DFT results

| Crystal | Symmetry | Method | Interband part of Im ε(ω) at a photon energy of 0.5 eV | Interband part of Im ε(ω) at a photon energy of 0.75 eV | Interband part of Im ε(ω) at a photon energy of 1 eV | Interband part of Im ε(ω) at a photon energy of 1.25 eV | Interband part of Im ε(ω) at a photon energy of 1.5 eV | Interband part of Im ε(ω) at a photon energy of 2 eV |
|---|---|---|---|---|---|---|---|---|
| MnBaAsO6 | P312 | r2SCAN+U | 14 | 7.4 | 4.6 | 4.7 | 1.1 | 0.18 |